Calculated properties

Within PET-MAD (a learned potential), Ge migration along the O–Si⁴⁺–O path in a-SiO₂ containing an oxygen vacancy under +1.0% strain (around site 126, Si–O–Si angles 162° and 131°) is found to have an E_form vs. the atom in crystalline Si of 3.34 eV and an E_final − E_initial for the jump of -1.31 eV. the P atom migrating along Si(0)–Si(II)–O in Si(001)–SiO₂ interface model A (entry 3, 2.40 Å Si–Si bond, 126° Si–O–Si angle) strained by -7.0% was studied in PET-MAD (a learned potential), where its E_form vs. the atom in crystalline Si equals 2.96 eV and its E_final − E_initial for the jump equals 0.982 eV. Within PET-MAD (a learned potential), Si migration along Si⁴⁺–O–Si⁴⁺ in a-SiO₂ (model G, crossing 1, ∠Si–O–Si = 117°) is found to have an E_form vs. the atom in crystalline Si of 3.63 eV and a migration barrier of 1.32 eV. Within HSE06 (VASP, on relaxed structures), platinum diffusing by the O-Si⁴⁺-O route where SiO₂ meets the Si(001) substrate (interface model A, around site 15, Si-O-Si bridging angles 140° and 139°) is found to have an E_form vs. the atom in crystalline Si of 2.89 eV and a migration barrier of 1.88 eV. Within HSE06, Al diffusion along Si⁴⁺–O–Si⁴⁺ in a-SiO₂ (model B, crossing 27, ∠Si–O–Si = 137°) is found to have an E_form vs. the atom in crystalline Si of 2.37 eV, an E_final − E_initial for the jump of -0.00486 eV and a migration barrier of 0.569 eV. Within PET-MAD (a learned potential), Pb hopping along Si²⁺-O-Si⁴⁺ at a rough Si(001)/SiO2 interface (across 26: Si-O-Si 159°) is found to have an E_form vs. the atom in crystalline Si of 1.76 eV and an E_final − E_initial for the jump of 0.557 eV.